Simulation summary

With PET-OMAD-S (machine-learned potential), we obtain for LaYSbAs (R3m) a Hill-averaged shear modulus GH of 31.50 GPa, a Young's modulus (Voigt–Reuss–Hill average) of 80.84 GPa, an elastic stiffness c11 of 99.25 GPa, an elastic stiffness c12 of 38.13 GPa, an elastic stiffness c13 of 48.08 GPa and an elastic stiffness c33 of 92.77 GPa.
Calculations on magnesium cadmium lead oxide (MgCdPb2O4) (Pmm2, no. 25) with SevenNet-0+D3(BJ) (machine-learned potential) (remark: doubtful: it relaxed to a cell whose proportions differ from the given one's by over 8%) yield a Hill-averaged shear modulus GH of 14.02 GPa, a Young's modulus (Voigt–Reuss–Hill average) of 36.61 GPa, a ν_VRH of 0.306, a longitudinal sound velocity vl (polycrystalline) of 2.565 km/s, a vt (polycrystal) of 1.356 km/s and a Debye temperature from elastic constants of 176.4 K.
With SevenNet-l3i5 (machine-learned potential), we obtain for intermetallic ScLiAlSn (Pmmm, no. 47) (remark: doubtful: it relaxed to a cell whose proportions differ from the given one's by over 8%) a Hill-averaged shear modulus GH of 30.45 GPa, a Young's modulus (Voigt–Reuss–Hill average) of 77.65 GPa, a ν_VRH of 0.275, a longitudinal sound velocity vl (polycrystalline) of 4.843 km/s, a vt (polycrystal) of 2.698 km/s and a Debye temperature from elastic constants of 331.7 K.
With MACE-MPA-0 (machine-learned potential), we obtain for La2PdCdSb2O2 (P-4m2, no. 115) a Hill-averaged shear modulus GH of 29.93 GPa, a Young's modulus (Voigt–Reuss–Hill average) of 78.74 GPa, an elastic stiffness c11 of 107.7 GPa, an elastic stiffness c12 of 61.17 GPa, an elastic stiffness c13 of 53.96 GPa and an elastic stiffness c33 of 90.43 GPa.
With MACE-MPA-0 (machine-learned potential), we obtain for MoFeCo4Al2 (R-3m) a Hill-averaged shear modulus GH of 61.47 GPa, a Young's modulus (Voigt–Reuss–Hill average) of 169.3 GPa, an elastic stiffness c11 of 355.8 GPa, an elastic stiffness c12 of 180.3 GPa, an elastic stiffness c13 of 150.2 GPa and an elastic stiffness c33 of 390.9 GPa.
With BEEF-vdW, we obtain for In2Ga3P4Sb (R3m, no. 160) a Hill-averaged shear modulus GH of 33.37 GPa, a Young's modulus (Voigt–Reuss–Hill average) of 83.94 GPa, an elastic stiffness c11 of 105.1 GPa, an elastic stiffness c12 of 37.10 GPa, an elastic stiffness c13 of 28.57 GPa and an elastic stiffness c33 of 120.8 GPa.
With MACE-MPA-0 (machine-learned potential), we obtain for intermetallic CrFe2Co (I-4m2, no. 119) a Hill-averaged shear modulus GH of 64.91 GPa, a Young's modulus (Voigt–Reuss–Hill average) of 167.9 GPa, an elastic stiffness c11 of 167.4 GPa, an elastic stiffness c12 of 140.1 GPa, an elastic stiffness c13 of 105.7 GPa and an elastic stiffness c33 of 181.2 GPa.
Calculations on Lu3SbO3 (C2/m, no. 12) with SevenNet-l3i5 (machine-learned potential) yield a Hill-averaged shear modulus GH of 29.50 GPa, a Young's modulus (Voigt–Reuss–Hill average) of 79.54 GPa, a ν_VRH of 0.348, a longitudinal sound velocity vl (polycrystalline) of 3.667 km/s, a vt (polycrystal) of 1.770 km/s and a Debye temperature from elastic constants of 228.2 K.
Calculations on tungsten molybdenum silicide (W2MoSi2) (P4/mbm, no. 127) with DFT-HSE06 yield a Hill-averaged shear modulus GH of 104.7 GPa, a Young's modulus (Voigt–Reuss–Hill average) of 278.0 GPa, an elastic stiffness c11 of 362.6 GPa, an elastic stiffness c12 of 240.3 GPa, an elastic stiffness c13 of 213.4 GPa and an elastic stiffness c33 of 357.9 GPa.
With PET-OMat-S (machine-learned potential), we obtain for Cr2In2C (P63/mmc) a Hill-averaged shear modulus GH of 47.66 GPa, a Young's modulus (Voigt–Reuss–Hill average) of 122.6 GPa, an elastic stiffness c11 of 170.4 GPa, an elastic stiffness c12 of 66.27 GPa, an elastic stiffness c13 of 47.48 GPa and an elastic stiffness c33 of 199.0 GPa.
Calculations on barium lead sulfide (BaPb3S4) (Cmmm, no. 65) with DFT-PBEsol yield a Hill-averaged shear modulus GH of 28.58 GPa, a Young's modulus (Voigt–Reuss–Hill average) of 73.34 GPa, a ν_VRH of 0.283, a longitudinal sound velocity vl (polycrystalline) of 3.734 km/s and a vt (polycrystal) of 2.055 km/s.
Calculations on CuNbO3 (C2/m) with DFT-PBEsol yield a Hill-averaged shear modulus GH of 22.14 GPa, a Young's modulus (Voigt–Reuss–Hill average) of 57.31 GPa, a ν_VRH of 0.294 and a longitudinal sound velocity vl (polycrystalline) of 3.927 km/s.
Calculations on Ba3Tl2P4 (C2/c) with SevenNet-0 (machine-learned potential) yield a Hill-averaged shear modulus GH of 11.09 GPa, a Young's modulus (Voigt–Reuss–Hill average) of 29.34 GPa, a ν_VRH of 0.323, a longitudinal sound velocity vl (polycrystalline) of 2.793 km/s, a vt (polycrystal) of 1.428 km/s and a Debye temperature from elastic constants of 149.9 K.
Calculations on GeSiO3 (P2/c, no. 13) with SevenNet-0 (machine-learned potential) yield a Hill-averaged shear modulus GH of 26.79 GPa, a Young's modulus (Voigt–Reuss–Hill average) of 64.90 GPa, a ν_VRH of 0.211, a longitudinal sound velocity vl (polycrystalline) of 4.687 km/s, a vt (polycrystal) of 2.835 km/s and a Debye temperature from elastic constants of 379.9 K.
Calculations on Ti5Co4Pt (P4/mmm) with SevenNet-l3i5 (machine-learned potential) yield a Hill-averaged shear modulus GH of 29.44 GPa, a Young's modulus (Voigt–Reuss–Hill average) of 83.06 GPa, an elastic stiffness c11 of 192.4 GPa, an elastic stiffness c12 of 141.8 GPa, an elastic stiffness c13 of 142.5 GPa and an elastic stiffness c33 of 164.6 GPa.
With PET-MAD-S 1.6 (machine-learned potential), we obtain for yttrium silver oxide (YAgO2) (P6_3/mmc, no. 194) a Hill-averaged shear modulus GH of 35.51 GPa, a Young's modulus (Voigt–Reuss–Hill average) of 96.45 GPa, an elastic stiffness c11 of 184.7 GPa, an elastic stiffness c12 of 62.76 GPa, an elastic stiffness c13 of 70.26 GPa and an elastic stiffness c33 of 256.0 GPa.